Calculated properties

At the DFT (PBE) level, monoclinic intermetallic Ru2Mo in #15 shows a mean distance from the Mo site to its 12 nearest neighbours of 2.735 Å.